Computed values

hcp Ru (space group P63/mmc), (0001) surface, 4.3 Å film by r2SCAN+rVV10 → D(E) averaged from about 0.2 eV below to about 0.2 eV above E_F 1.233 states/eV per atom
Ti2TaHfGe4Si4 (space group C222) by PET-MAD-S 1.6 (machine-learned potential) → cell volume per atom 15.5 Å³ per atom
γ-InSe by r2SCAN+D3(BJ)-ATM → computed largest eigenvalue gap in the neighborhood of the Fermi level 0.836 eV, computed energy of the lowest unoccupied state relative to the highest occupied state 0.836 eV; vs lab value: band gap = 1.25 eV (γ, single crystal, 298 K, PL peak energy, exfoliated multilayer flake about 20 nm thick, photoluminescence)
BiSbSeTe2 (space group C2/m), atomically thin sheet, 1L by r2SCAN+D4 (remark: doubtful: it includes the strain energy of another functional's geometry) → ΔH_f -0.22 eV per atom
GeBiSbTe4 (space group R3m), atomically thin sheet, 2-layer by LDA → valence band maximum below the vacuum level 4.80 eV
Al4CuZnO8 (space group F-43m) by PBE+D3(BJ) → highest spin moment of any atom 0.608 μB
(010) Zn2HgCdS4 surface (space group Cm), 5.9-Å-thick slab by r2SCAN → E_vac − E_CBM 3.83 eV
(100) AlB2N2P surface (space group Imm2), 7.7-Å-thick slab by PBEsol → average nearest-neighbor distance 1.546 Å, film thickness measured between the outermost atomic centers 8.855 Å, minimum nearest-neighbour distance 1.327 Å
(010) AlTiAs surface (space group Fdd2), 8.9-Å-thick slab by revPBE → D(E) averaged from about 0.2 eV below to about 0.2 eV above E_F 0.806 states/eV per atom
SnSiGe2 (space group Pmm2), As substituting for Ge (site 4 of 6), 16.7% As by r2SCAN → lattice parameter along the a axis 4.194 Å, lattice parameter b 4.204 Å, length of lattice vector c 17.23 Å, avg. dopant–NN distance (4 neighbors) 2.498 Å, ΔV/V (per-atom volumes) 1.526 %
(111) Pd surface, 4.6-Å-thick slab by PBE → D(E) averaged from about 0.2 eV below to about 0.2 eV above E_F 2.407 states/eV per atom
AlIn4N2Sb3 (space group R3m) by PBEsol (remark: doubtful) → D(E) averaged from about 0.2 eV below to about 0.2 eV above E_F 0.227 states/eV per atom
hexagonal close-packed Li, neutral native lithium interstitial, pure-element reservoirs, 48-atom supercell by MEAM (force field) → E_f 0.77 eV
SnMgN2 (space group P3m1) by PET-OMAD-S (machine-learned potential) (remark: without LO-TO splitting) → ω_max(Γ) 658 cm^-1
InGaNAs (space group R3m), (11-20) surface, 7.1 Å film by PBEsol → E_vac − E_CBM 4.24 eV
Al2GaSb3, (11-20)-cut slab, ~9 Å slab cut parallel to {110} of the cubic parent structure, with Bi occupying the outermost Sb sites by r2SCAN → valence band maximum below the vacuum level 4.52 eV
HfCaO2F2 (space group R3m), neutral hafnium monovacancy, supercell of 24 atoms by LDA (remark: doubtful: the moment doesn't fit the electron count, so bands are partly filled on this k-mesh) → net spin magnetisation per cell 1.303 μB, highest spin moment of any atom 0.901 μB
MgCdZnHgTe4 (space group Aem2) by PBEsol → ΔH_f -0.38 eV per atom
ScLa (space group P4/mmm) by PBEsol → D(E) averaged from about 0.4 eV below to about 0.4 eV above E_F 1.331 states/eV per atom
ordered Ta0.5Nb0.5W (space group P2/m) by LDA → D(E) averaged from about 0.4 eV below to about 0.4 eV above E_F 0.643 states/eV per atom
TaGe2 (space group P3212) by r2SCAN → D(E) averaged from about 0.4 eV below to about 0.4 eV above E_F 0.303 states/eV per atom
(010) ordered W0.8Mo0.2 surface (space group Fmmm), 9.0-Å-thick slab by PBE → D(E) averaged from about 0.2 eV below to about 0.2 eV above E_F 0.811 states/eV per atom
tetragonal CsAuCl3 perovskite (space group I4/mmm), neutral Cu interstitial, 30-atom cell by PBEsol → maximum displacement of a host atom from its unrelaxed position 1.332 Å
(11-20) ordered ZnS0.5Se0.5 surface (space group R3m), 7.8-Å-thick slab by r2SCAN+rVV10 → valence band maximum below the vacuum level 6.15 eV